Computed values

Within PET-OMAD-S (machine-learned potential), Ga replacing Ge (site 3 of 6) in SnGe$_{6}$Si$_{3}$ (R3m) (1 of 18 replaced) is found to have a substitution energy of 0.02 eV.